indium selenide InSe2 in C2/m / HSE / calculated direct band gap 1.20 eV / calculated band gap including spin-orbit coupling 0.87 eV
SbOF3 in P4_2/mnm, 121Sb Mössbauer spectrum / r2SCAN+rVV10 / Sb Mössbauer shift δ (w.r.t. InSb) 9.56 mm/s / Sb quadrupole coupling constant 6.88 mm/s / Sb-site Vzz -15.7 ×10²¹ V/m² / asymmetry parameter of the electric field gradient at Sb 0.52
Ti2NiCu3 intermetallic in Fddd / r²SCAN / absorptive part of the interband relative permittivity at 0.5 eV 81 / absorptive part of the interband relative permittivity at 0.75 eV 70 / absorptive part of the interband relative permittivity at 1 eV 47 / absorptive part of the interband relative permittivity at 1.25 eV 33 / absorptive part of the interband relative permittivity at 1.5 eV 26 / absorptive part of the interband relative permittivity at 2 eV 21
Pu2N2F in C2/m / r²SCAN / spontaneous magnetization 1.36 T